the gas-phase dissociative electron attachment e⁻ + c-C4H2F4 → C4H2F3 (SMILES F[C]1C=CC1(F)F) + F⁻ (parent molecule: 3,3,4,4-tetrafluorocyclobutene) was studied in B2GP-PLYP-D3(BJ)//ωB97X-D3(BJ) (remark: not checked against measurements), where its thermochemical threshold energy at 0 K equals 1.50 eV. Within CCSD(T)//ωB97X-D3(BJ), the gas-phase dissociative ionization e⁻ + GeH3(iBu) → GeH3⁺ + iBu + 2 e⁻ (remark: not checked against measurements) is found to have a thermochemical threshold energy at 0 K of 11.22 eV. Within ωB97M-V//ωB97X-D3(BJ), the gas-phase dissociative electron attachment e⁻ + SiHFBrI → SiHFBr⁻ + I (remark: not checked against measurements) is found to have a thermochemical threshold energy at 0 K of 0.89 eV. the electron-impact fragmentation of GeCl₂Br gas into the cation GeCl₂⁺ and the atomic anion Br⁻ was studied in r2SCAN-D4//ωB97X-D3(BJ) (remark: not checked against measurements), where its thermochemical threshold energy at 0 K equals 8.28 eV.